Calculated properties

With PBEsol, we obtain for the CuGaHf4 (101) surface [P4/mcc, tetragonal] (4.0 Å film) a work function of 3.82 eV.
Calculations on the (001) surface of La3Pt3P2 [Cmcm] (7.7 Å film) with GAM yield a work function of 3.73 eV.
With HSE06, we obtain for the ordered W0.75Mo0.25C (100) surface [Imm2, orthorhombic] (4.3 Å film) a work function of 4.50 eV.
Calculations on the PtU (11-20) surface [R-3m, rhombohedral] (8.5 Å film) with PBEsol yield a work function of 3.67 eV.
Calculations on C_N in a sheet of AtHfN (1 in 8) with r2SCAN (remark: doubtful) yield a work function of 5.30 eV.
Calculations on the AsSn3Te2 (001) surface [C2/m, monoclinic] (13.1 Å film) with HSE06 yield a work function of 4.76 eV.
Calculations on the N4TiW3 (100) surface [Imm2, orthorhombic] (5.7 Å film) with HSE12s yield a work function of 4.66 eV.
With HSE06, we obtain for the FePd5 (010) surface [Cmmm, orthorhombic] (22.9 Å film) a work function of 4.83 eV.
Calculations on the CHfTi2 (100) surface [Cmmm, orthorhombic] (6.9 Å film) with BLYP yield a work function of 3.17 eV.
Calculations on the BNZr2 (001) surface [Cmcm, orthorhombic] (4.8 Å film) with r2SCAN yield a work function of 3.31 eV.
Calculations on a sheet of Hf3Ta2Se10 [C2/m] (2 layers) with optB88-vdW yield a work function of 5.40 eV.
With r2SCAN, we obtain for the (10-10) surface of kotulskite (PdTe) [P63/mmc] (3.6 Å film) a work function of 4.83 eV.
Calculations on the AuMgPtSc (110) surface [F-43m, cubic] (4.6 Å film) with r2SCAN+SOC yield a work function of 3.80 eV.
Calculations on a two-dimensional crystal of PdPtSeTe3 [P3m1, trigonal] (2 layers) with r2SCAN+D3(BJ) (remark: doubtful) yield a work function of 5.44 eV.
With r2SCAN, we obtain for Bi_Te (next to 1 Ti and 2 Zr) in a sheet of ordered Zr0.75Ti0.25Te2 (1 in 24) a work function of 5.12 eV.
Calculations on the (010) surface of U2SbAsSe2 [P21/m] (8.0 Å film) with PBEsol yield a work function of 4.08 eV.